Relaxed structures from a DFT study of SiHI2 adsorbed on Si-terminated MnP-type RhSi(011) (axes b < a < c) precovered with 4.4 PF3 per nm²

They can include metastable forms and reference structures, such as a clean host or a free molecule. Learned potentials proposed many of the starting structures, and made any amorphous part.

A slab (F21HI2P7Rh48Si49), relaxed in rev-vdW-DF2 with the first 48 atoms held:
128
Lattice="13.2151 0 0 -5.5688 11.9845 0 0 0 25" pbc="T T F"
Si 12.645 1.027 6
Si 5.431 1.414 6
Si 7.949 4.023 6
Si 0.735 4.41 6
Si 3.253 7.019 6
Si 9.255 7.406 6
Si -1.443 10.016 6
Si 4.559 10.403 6
Rh 10.353 0.718 6.726
Rh 1.421 2.201 6.726
Rh 5.657 3.714 6.726
Rh 9.94 5.197 6.726
Rh 0.961 6.71 6.726
Rh 5.244 8.194 6.726
Rh -3.735 9.707 6.726
Rh 0.548 11.19 6.726
Rh 3.475 0.243 6.992
Rh 7.711 1.756 6.992
Rh -1.221 3.239 6.992
Rh 3.015 4.752 6.992
Rh 7.298 6.235 6.992
Rh -1.681 7.748 6.992
Rh 2.602 9.231 6.992
Rh 6.838 10.744 6.992
Si 3.701 2.543 7.718
Si 9.702 2.93 7.718
Si -0.995 5.539 7.718
Si 5.006 5.926 7.718
Si 7.524 8.535 7.718
Si 0.31 8.922 7.718
Si 2.828 11.531 7.718
Si -4.386 11.918 7.718
Si 0.161 2.173 8.795
Si 6.162 2.559 8.795
Si 8.68 5.169 8.795
Si 1.466 5.556 8.795
Si 3.984 8.165 8.795
Si -3.23 8.552 8.795
Si -0.712 11.161 8.795
Si 5.289 11.548 8.795
Rh 6.848 0.35 9.521
Rh 11.084 1.863 9.521
Rh 2.152 3.346 9.521
Rh 6.388 4.859 9.521
Rh -2.544 6.343 9.521
Rh 1.692 7.856 9.521
Rh 5.975 9.339 9.521
Rh -3.004 10.852 9.521
Rh 4.213 1.404 9.728
Rh 8.458 2.918 9.734
Rh 3.76 5.904 9.725
Rh 8.05 7.402 9.735
Rh -0.941 8.916 9.735
Rh 3.337 10.387 9.729
Rh 7.577 11.903 9.724
Rh -0.476 4.409 9.752
Si -0.271 6.705 10.449
Si 9.16 0.681 10.515
Si 1.89 1.085 10.504
Si 4.471 3.668 10.502
Si 5.716 7.093 10.502
Si 8.285 9.672 10.498
Si 1.023 10.091 10.519
Si 10.412 4.109 10.56
Si 5.593 0.448 11.618
Si 11.717 0.791 11.632
Si 0.86 3.364 11.583
Si 7.017 3.754 11.613
Si 2.353 6.766 11.591
Si 4.7 9.47 11.616
Si -2.368 9.726 11.626
Si 9.469 6.377 11.681
Rh 3.306 0.152 12.187
Rh 7.721 1.563 12.218
Rh 3.04 4.547 12.191
Rh 7.126 6.159 12.193
Rh -1.684 7.539 12.223
Rh 2.428 9.153 12.227
Rh 6.85 10.571 12.2
Rh -1.43 3.162 12.264
Rh 0.32 5.526 12.453
Rh 5.012 2.575 12.841
Rh 9.172 4.161 12.817
Rh 4.489 7.13 12.849
Rh 8.827 8.56 12.801
Rh -0.197 10.119 12.816
Rh 4.147 11.588 12.843
Rh 0.684 1.137 12.85
Si 0.549 7.87 12.922
Si 6.498 8.341 12.912
Si 9.951 1.943 13.005
Si 2.698 2.327 12.952
Si 5.263 4.92 12.975
Si -4.131 10.9 12.958
Si 1.819 11.331 12.997
Si -1.924 5.36 13.365
P 8.497 4.026 14.932
P 0.269 1.026 15.035
P 5.049 1.975 14.987
I 1.189 4.879 14.988
P 4.091 7.103 15.043
P 8.82 8.055 14.963
P -0.685 9.905 14.982
P 4.322 11.101 15.008
F 7.017 4.318 15.427
F 4.026 0.874 15.502
F 7.785 6.984 15.511
F -2.108 10.171 15.623
F 5.655 10.547 15.649
F 12.053 1.228 15.679
F 6.328 1.414 15.719
F 8.686 2.66 15.708
Si -1.292 4.917 15.655
F -3.111 7.524 15.707
F -0.425 8.489 15.661
F 3.316 10.065 15.655
F 4.282 5.741 15.838
F 2.759 7.562 15.758
F -4.937 11.664 15.78
H -1.591 3.484 15.935
F 5.102 7.94 15.925
F 9.615 0.266 16.048
F 1.073 1.95 16.04
F 4.652 3.071 16.049
F 9.223 4.902 16.049
F 8.441 9.175 15.997
F 0.181 10.732 16.013
I -1.27 5.94 17.908

A slab (F21HI2P7Rh48Si49), relaxed in rev-vdW-DF2 with the first 48 atoms held:
128
Lattice="13.2151 0 0 -5.5688 11.9845 0 0 0 25" pbc="T T F"
Si 12.645 1.027 6
Si 5.431 1.414 6
Si 7.949 4.023 6
Si 0.735 4.41 6
Si 3.253 7.019 6
Si 9.255 7.406 6
Si -1.443 10.016 6
Si 4.559 10.403 6
Rh 10.353 0.718 6.726
Rh 1.421 2.201 6.726
Rh 5.657 3.714 6.726
Rh 9.94 5.197 6.726
Rh 0.961 6.71 6.726
Rh 5.244 8.194 6.726
Rh -3.735 9.707 6.726
Rh 0.548 11.19 6.726
Rh 3.475 0.243 6.992
Rh 7.711 1.756 6.992
Rh -1.221 3.239 6.992
Rh 3.015 4.752 6.992
Rh 7.298 6.235 6.992
Rh -1.681 7.748 6.992
Rh 2.602 9.231 6.992
Rh 6.838 10.744 6.992
Si 3.701 2.543 7.718
Si 9.702 2.93 7.718
Si -0.995 5.539 7.718
Si 5.006 5.926 7.718
Si 7.524 8.535 7.718
Si 0.31 8.922 7.718
Si 2.828 11.531 7.718
Si -4.386 11.918 7.718
Si 0.161 2.173 8.795
Si 6.162 2.559 8.795
Si 8.68 5.169 8.795
Si 1.466 5.556 8.795
Si 3.984 8.165 8.795
Si -3.23 8.552 8.795
Si -0.712 11.161 8.795
Si 5.289 11.548 8.795
Rh 6.848 0.35 9.521
Rh 11.084 1.863 9.521
Rh 2.152 3.346 9.521
Rh 6.388 4.859 9.521
Rh -2.544 6.343 9.521
Rh 1.692 7.856 9.521
Rh 5.975 9.339 9.521
Rh -3.004 10.852 9.521
Rh 4.211 1.403 9.729
Rh 3.758 5.912 9.723
Rh 8.034 7.392 9.726
Rh -0.943 8.909 9.73
Rh 3.337 10.393 9.732
Rh 7.574 11.91 9.723
Rh 8.471 2.943 9.761
Rh -0.464 4.406 9.754
Si 9.162 0.691 10.54
Si 1.877 1.096 10.506
Si 4.45 3.672 10.477
Si 10.48 4.09 10.459
Si -0.247 6.691 10.495
Si 5.709 7.089 10.502
Si 8.281 9.665 10.515
Si 1.021 10.081 10.504
Si 5.588 0.439 11.607
Si 0.845 3.416 11.629
Si 6.963 3.7 11.591
Si 9.437 6.474 11.635
Si 2.329 6.756 11.616
Si 4.695 9.455 11.613
Si -2.392 9.731 11.631
Si 11.647 0.801 11.666
Rh 3.291 0.161 12.192
Rh 3.012 4.541 12.161
Rh 7.13 6.145 12.198
Rh -1.675 7.555 12.212
Rh 2.421 9.146 12.223
Rh 6.83 10.581 12.18
Rh 7.705 1.531 12.251
Rh -1.451 3.152 12.28
Rh 9.12 4.117 12.501
Rh 0.309 5.555 12.749
Rh 5.01 2.558 12.808
Rh 4.498 7.096 12.84
Rh -0.212 10.121 12.804
Rh 4.141 11.587 12.798
Rh 0.66 1.162 12.854
Si 2.694 2.327 12.948
Si 5.237 4.896 12.913
Si 6.496 8.327 12.874
Rh 8.807 8.609 12.915
Si -4.165 10.928 12.945
Si 0.553 7.904 12.968
Si 1.807 11.325 12.964
Si -2.042 5.35 13.145
Si 9.889 1.98 13.261
Si 8.615 4.479 14.716
P 5.316 2.04 14.939
P 0.675 5.052 14.861
P 4.185 10.962 14.923
P -0.716 10.01 14.969
P 0.441 1.088 15.079
P 4.237 6.789 15.057
P 8.435 8.536 15.151
F 4.126 9.45 15.347
F 6.117 0.766 15.438
F 2.067 4.55 15.404
F 7.206 9.476 15.522
F -0.192 3.965 15.616
H 7.482 4.955 15.552
F 4.456 5.309 15.616
F -1.283 8.661 15.574
F -1.72 10.998 15.685
I -2.693 5.867 15.773
F 2.96 11.396 15.837
F -4.764 11.722 15.827
F 12.391 1.46 15.936
F 4.068 1.855 15.888
F 1.482 1.968 15.878
F 6.062 3.091 15.857
F 0.463 6.22 15.914
F 2.944 7.145 15.892
F 5.323 11.387 15.928
F 7.883 7.316 16.009
F 5.305 7.415 16.032
F 0.488 10.136 15.984
I 9.338 2.399 16.052
F -3.791 9.116 16.237

A slab (F21HI2P7Rh48Si49), relaxed in rev-vdW-DF2 with the first 48 atoms held:
128
Lattice="13.2151 0 0 -5.5688 11.9845 0 0 0 25" pbc="T T F"
Si 12.645 1.027 6
Si 5.431 1.414 6
Si 7.949 4.023 6
Si 0.735 4.41 6
Si 3.253 7.019 6
Si 9.255 7.406 6
Si -1.443 10.016 6
Si 4.559 10.403 6
Rh 10.353 0.718 6.726
Rh 1.421 2.201 6.726
Rh 5.657 3.714 6.726
Rh 9.94 5.197 6.726
Rh 0.961 6.71 6.726
Rh 5.244 8.194 6.726
Rh -3.735 9.707 6.726
Rh 0.548 11.19 6.726
Rh 3.475 0.243 6.992
Rh 7.711 1.756 6.992
Rh -1.221 3.239 6.992
Rh 3.015 4.752 6.992
Rh 7.298 6.235 6.992
Rh -1.681 7.748 6.992
Rh 2.602 9.231 6.992
Rh 6.838 10.744 6.992
Si 3.701 2.543 7.718
Si 9.702 2.93 7.718
Si -0.995 5.539 7.718
Si 5.006 5.926 7.718
Si 7.524 8.535 7.718
Si 0.31 8.922 7.718
Si 2.828 11.531 7.718
Si -4.386 11.918 7.718
Si 0.161 2.173 8.795
Si 6.162 2.559 8.795
Si 8.68 5.169 8.795
Si 1.466 5.556 8.795
Si 3.984 8.165 8.795
Si -3.23 8.552 8.795
Si -0.712 11.161 8.795
Si 5.289 11.548 8.795
Rh 6.848 0.35 9.521
Rh 11.084 1.863 9.521
Rh 2.152 3.346 9.521
Rh 6.388 4.859 9.521
Rh -2.544 6.343 9.521
Rh 1.692 7.856 9.521
Rh 5.975 9.339 9.521
Rh -3.004 10.852 9.521
Rh 4.212 1.403 9.726
Rh 8.456 2.918 9.729
Rh -0.478 4.408 9.749
Rh 3.761 5.904 9.726
Rh 8.051 7.402 9.738
Rh -0.941 8.914 9.738
Rh 3.338 10.387 9.727
Rh 7.578 11.904 9.729
Si 9.16 0.682 10.513
Si 1.893 1.083 10.501
Si 4.472 3.667 10.507
Si -0.27 6.703 10.456
Si 5.717 7.093 10.506
Si 8.283 9.671 10.496
Si 1.023 10.092 10.514
Si 10.409 4.11 10.558
Si 5.591 0.464 11.617
Si 11.705 0.785 11.633
Si 0.858 3.363 11.575
Si 7.02 3.763 11.617
Si 2.347 6.769 11.588
Si 4.7 9.468 11.617
Si -2.36 9.721 11.626
Si 9.473 6.375 11.682
Rh 3.311 0.156 12.193
Rh 7.721 1.57 12.206
Rh 3.037 4.55 12.192
Rh 7.128 6.168 12.205
Rh -1.678 7.528 12.234
Rh 2.427 9.158 12.222
Rh 6.843 10.563 12.203
Rh -1.43 3.16 12.253
Rh 0.329 5.526 12.46
Rh 0.675 1.127 12.836
Rh 9.177 4.165 12.83
Rh 4.48 7.137 12.847
Rh 8.835 8.562 12.791
Rh -0.197 10.12 12.813
Rh 4.139 11.591 12.841
Si 2.693 2.323 12.944
Rh 5.012 2.592 12.856
Si 0.552 7.873 12.943
Si 6.496 8.342 12.932
Si -4.131 10.898 12.936
Si 9.946 1.951 13.014
Si 5.257 4.932 12.98
Si 1.811 11.339 12.978
Si -1.911 5.339 13.377
P 8.42 4.072 14.914
P 0.17 0.958 15
P 5.015 2.041 15.02
I 1.244 4.769 14.96
P 3.973 7.152 15.017
P 8.853 8.117 14.968
P -0.718 9.963 14.968
P 4.215 11.168 15.03
F 7.845 2.7 15.457
F 7.26 5.01 15.452
F -1.244 8.577 15.534
F 5.898 0.888 15.649
F 11.923 1.195 15.564
Si -1.229 4.878 15.648
F 9.572 6.86 15.603
F 2.574 7.581 15.622
F 3.631 1.594 15.664
F 7.459 7.911 15.697
F 3.172 10.172 15.679
F -1.774 10.894 15.68
F -5.134 11.548 15.709
F 5.495 10.642 15.785
F 4.171 5.816 15.858
F 4.864 8.055 15.95
F 9.447 0.406 15.975
H -1.444 3.454 16.012
F -3.818 9.196 15.976
F 0.455 10.139 16.008
F 0.924 1.819 16.088
F 5.307 3.166 16.086
F 9.394 4.298 16.156
I -1.216 6.065 17.816

A slab (F21HI2P7Rh48Si49), relaxed in rev-vdW-DF2 with the first 48 atoms held:
128
Lattice="13.2151 0 0 -5.5688 11.9845 0 0 0 25" pbc="T T F"
Si 12.645 1.027 6
Si 5.431 1.414 6
Si 7.949 4.023 6
Si 0.735 4.41 6
Si 3.253 7.019 6
Si 9.255 7.406 6
Si -1.443 10.016 6
Si 4.559 10.403 6
Rh 10.353 0.718 6.726
Rh 1.421 2.201 6.726
Rh 5.657 3.714 6.726
Rh 9.94 5.197 6.726
Rh 0.961 6.71 6.726
Rh 5.244 8.194 6.726
Rh -3.735 9.707 6.726
Rh 0.548 11.19 6.726
Rh 3.475 0.243 6.992
Rh 7.711 1.756 6.992
Rh -1.221 3.239 6.992
Rh 3.015 4.752 6.992
Rh 7.298 6.235 6.992
Rh -1.681 7.748 6.992
Rh 2.602 9.231 6.992
Rh 6.838 10.744 6.992
Si 3.701 2.543 7.718
Si 9.702 2.93 7.718
Si -0.995 5.539 7.718
Si 5.006 5.926 7.718
Si 7.524 8.535 7.718
Si 0.31 8.922 7.718
Si 2.828 11.531 7.718
Si -4.386 11.918 7.718
Si 0.161 2.173 8.795
Si 6.162 2.559 8.795
Si 8.68 5.169 8.795
Si 1.466 5.556 8.795
Si 3.984 8.165 8.795
Si -3.23 8.552 8.795
Si -0.712 11.161 8.795
Si 5.289 11.548 8.795
Rh 6.848 0.35 9.521
Rh 11.084 1.863 9.521
Rh 2.152 3.346 9.521
Rh 6.388 4.859 9.521
Rh -2.544 6.343 9.521
Rh 1.692 7.856 9.521
Rh 5.975 9.339 9.521
Rh -3.004 10.852 9.521
Rh 4.227 1.409 9.735
Rh 8.451 2.924 9.735
Rh -0.487 4.396 9.729
Rh 3.754 5.911 9.725
Rh 8.036 7.396 9.728
Rh -0.934 8.91 9.734
Rh 7.583 11.896 9.725
Rh 3.347 10.401 9.751
Si 9.121 0.713 10.45
Si 1.893 1.1 10.502
Si 4.462 3.68 10.498
Si 10.415 4.098 10.519
Si -0.232 6.673 10.514
Si 5.714 7.077 10.504
Si 8.293 9.66 10.502
Si 1.021 10.102 10.56
Si 11.745 0.774 11.591
Si 0.877 3.477 11.616
Si 7.024 3.734 11.626
Si 9.415 6.44 11.618
Si 2.325 6.782 11.631
Si 4.684 9.357 11.583
Si -2.375 9.746 11.613
Si 5.646 0.384 11.681
Rh 3.304 0.166 12.193
Rh 7.708 1.546 12.224
Rh -1.396 3.161 12.227
Rh 3.027 4.578 12.2
Rh 7.128 6.144 12.189
Rh -1.672 7.555 12.217
Rh 6.863 10.54 12.191
Rh 2.394 9.154 12.263
Rh 4.143 11.519 12.455
Rh 0.667 1.137 12.849
Rh 5.004 2.567 12.801
Rh 9.194 4.127 12.816
Rh 0.322 5.595 12.842
Rh 4.505 7.128 12.849
Rh 8.834 8.566 12.84
Rh -0.22 10.152 12.816
Si 9.941 1.878 12.923
Si 2.675 2.349 12.913
Si 5.261 4.907 12.959
Si -2.006 5.339 12.996
Si 0.559 7.935 13.004
Si 6.519 8.32 12.954
Si -4.129 10.912 12.974
Si 1.899 11.35 13.365
P -0.894 10.016 14.931
P 0.268 1.104 15.043
P 4.997 2.061 14.962
P 8.706 3.911 14.982
P 0.49 5.101 15.005
P 4.074 7.016 15.03
P 8.874 7.962 14.984
I 5.01 10.863 14.989
F -2.374 10.306 15.427
F 3.963 0.99 15.51
F 7.85 6.861 15.499
F -0.515 4.057 15.641
F 7.283 4.175 15.623
F 6.282 1.526 15.703
F 8.966 2.493 15.659
F 1.821 4.547 15.651
F 2.635 7.216 15.661
F -3.06 7.396 15.71
F -0.703 8.649 15.705
Si 2.529 10.905 15.656
F 12.151 1.557 15.762
F 4.43 5.668 15.775
F -5.108 11.722 15.831
F 1.278 1.937 15.929
H 2.229 9.474 15.94
F 4.621 3.179 15.999
F 9.571 4.735 16.015
F 4.866 7.939 16.044
F -0.168 10.891 16.049
F 0.204 6.243 16.051
F 8.483 9.056 16.051
I 2.551 11.931 17.906

A slab (F21P7Rh48Si48), relaxed in rev-vdW-DF2 with the first 48 atoms held:
124
Lattice="13.2151 0 0 -5.5688 11.9845 0 0 0 25" pbc="T T F"
Si 12.645 1.027 6
Si 5.431 1.414 6
Si 7.949 4.023 6
Si 0.735 4.41 6
Si 3.253 7.019 6
Si 9.255 7.406 6
Si -1.443 10.016 6
Si 4.559 10.403 6
Rh 10.353 0.718 6.726
Rh 1.421 2.201 6.726
Rh 5.657 3.714 6.726
Rh 9.94 5.197 6.726
Rh 0.961 6.71 6.726
Rh 5.244 8.194 6.726
Rh -3.735 9.707 6.726
Rh 0.548 11.19 6.726
Rh 3.475 0.243 6.992
Rh 7.711 1.756 6.992
Rh -1.221 3.239 6.992
Rh 3.015 4.752 6.992
Rh 7.298 6.235 6.992
Rh -1.681 7.748 6.992
Rh 2.602 9.231 6.992
Rh 6.838 10.744 6.992
Si 3.701 2.543 7.718
Si 9.702 2.93 7.718
Si -0.995 5.539 7.718
Si 5.006 5.926 7.718
Si 7.524 8.535 7.718
Si 0.31 8.922 7.718
Si 2.828 11.531 7.718
Si -4.386 11.918 7.718
Si 0.161 2.173 8.795
Si 6.162 2.559 8.795
Si 8.68 5.169 8.795
Si 1.466 5.556 8.795
Si 3.984 8.165 8.795
Si -3.23 8.552 8.795
Si -0.712 11.161 8.795
Si 5.289 11.548 8.795
Rh 6.848 0.35 9.521
Rh 11.084 1.863 9.521
Rh 2.152 3.346 9.521
Rh 6.388 4.859 9.521
Rh -2.544 6.343 9.521
Rh 1.692 7.856 9.521
Rh 5.975 9.339 9.521
Rh -3.004 10.852 9.521
Rh 4.215 1.402 9.735
Rh 8.454 2.915 9.735
Rh -0.484 4.399 9.723
Rh 3.762 5.911 9.724
Rh 8.041 7.396 9.731
Rh -0.947 8.911 9.738
Rh 3.34 10.393 9.732
Rh 7.578 11.893 9.726
Si 9.152 0.682 10.505
Si 1.889 1.091 10.519
Si 4.476 3.674 10.5
Si 10.411 4.105 10.516
Si -0.274 6.7 10.464
Si 5.72 7.092 10.51
Si 8.29 9.669 10.53
Si 1.016 10.091 10.524
Si 5.596 0.45 11.631
Si 11.745 0.777 11.614
Si 0.908 3.442 11.604
Si 7.027 3.765 11.625
Si 9.431 6.459 11.645
Si 2.345 6.77 11.598
Si 4.717 9.446 11.609
Si -2.389 9.778 11.649
Rh 3.303 0.183 12.238
Rh 7.73 1.558 12.232
Rh -1.389 3.171 12.222
Rh 3.057 4.563 12.182
Rh 7.127 6.181 12.22
Rh 2.432 9.165 12.225
Rh 6.857 10.574 12.236
Rh -1.69 7.584 12.276
Rh 0.324 5.611 12.467
Rh 5.045 2.594 12.833
Rh 9.198 4.153 12.791
Rh 4.474 7.138 12.837
Rh 8.84 8.609 12.846
Rh -0.198 10.139 12.824
Rh 4.17 11.568 12.814
Rh 0.686 1.208 12.853
Si 9.96 1.929 12.947
Si 2.724 2.373 12.955
Si 5.264 4.942 12.986
Si -1.948 5.342 13.018
Si 0.572 7.895 12.981
Si 6.504 8.343 12.98
Si 1.837 11.33 13.015
Si -4.16 10.969 13.054
P 3.682 7.021 14.921
P 4.581 11.033 14.928
P 0.268 1.777 14.977
P 5.12 2.189 15.02
P 8.762 4.068 14.979
P 8.909 8.187 15.034
P -0.65 10.063 15.004
F 2.687 5.861 15.326
F 5.225 9.663 15.421
F 1.222 2.943 15.493
F -1.068 2.401 15.555
F 7.363 4.405 15.635
F 2.863 8.201 15.589
F -2.06 10.403 15.639
F 4.088 1.187 15.689
F 7.897 7.161 15.692
F 6.411 1.702 15.784
F 9.029 2.709 15.758
F -3.007 7.716 15.793
F -0.388 8.713 15.795
F 5.543 11.971 15.755
F 4.776 3.432 15.938
F 9.664 4.973 15.912
F 0.235 10.979 15.941
F 3.371 11.059 15.947
F 8.545 9.416 15.962
F 0.57 0.757 16.145
F 4.737 6.816 16.077
